Calculated properties

PdPt3Fe4 in No. 12 / GGA-PBEsol / E_form: -0.16 eV/atom